Simulation summary

r2SCAN gives ordered In0.5Ga0.5As0.25Sb0.75 in P3m1, #156 a cell volume per atom of 30.5 Å^3/atom.